Compound & Symmetry & Case & Theory & Remark & Result & measured \\
\hline
Lu(SO4)(OH) & Pnma & - & DFT (r2SCAN) & - & mean atomic volume 11.4 Å3/atom & - \\
NaCaAgC4 & R3m & - & DFT (r2SCAN) & - & total magnetic moment per atom 0.00 μB/atom & - \\
ZnFe2RuO6 & R3 & - & DFT (r2SCAN) & - & volumetric mass density 6.02 g/cc; energy relative to competing phases 68 meV atom⁻¹; cohesive energy of the solid 4.88 eV atom⁻¹ & - \\
chalcopyrite CuGaTe2 & - & - & DFT (r2SCAN) & - & shear modulus 28 GPa; tensile modulus 72 GPa & Young's modulus 60.4 GPa (chalcopyrite, ultrasound) \\
VO2F & P3_2 & - & r2SCAN+U & - & mean atomic volume 12.8 Å3/atom & - \\
Tl2ZnF8 & C2/m & - & hybrid DFT (HSE06) & - & calculated minimum direct band gap 3.17 eV & - \\
ReAlSi & I4mm & treated as non-magnetic & DFT (r2SCAN) & - & formation enthalpy -0.51 eV atom⁻¹ & - \\
NbTeSeBr2 & C2/m & - & r2SCAN+rVV10 & - & calculated bandgap 0.61 eV & - \\
ζ-V2O5 & - & - & r2SCAN+U & - & formation enthalpy -2.26 eV atom⁻¹ & V2O5 (Pmmn): formation enthalpy -373 kcal/mol (298 K) \\
SbNH3Cl5 & P1 & - & optB86b-vdW & - & volumetric mass density 2.63 g/cc & - \\
GaMo2O6 & Pc & - & r2SCAN+U & - & volumetric mass density 6.05 g/cc & - \\
Nd2SnS5 & Pbam & - & hybrid DFT (HSE06) & 4f levels left out & calculated minimum direct band gap 0.72 eV & - \\